Computed values

| formula | theory | remark | segregation energy from its most stable site in bulk Ru (negative if bound) [eV] |
|---|---|---|---|
| P diffusion along the [1-210] symmetric tilt boundary with a (20-21) boundary plane in hcp Ru | r²SCAN | this method missed its lab check | -1.37 |